Crystal	Space group	Theory	Result
Zr4AsP2	Cmcm	DFT-r2SCAN	states at the Fermi level per eV per atom of its element (Zr 4d) 0.86; states at the Fermi level per eV per atom of its element (As 4s) 0.011; states at the Fermi level per eV per atom of its element (As 4p) 0.092; states at the Fermi level per eV per atom of its element (P 3p) 0.10
MnPd4Sn	C2/m	DFT-r2SCAN	net moment 0.0 μB per atom